r2SCAN run on CdZnP4 in P41 finished: magnetic moment = 0.0 μB per atom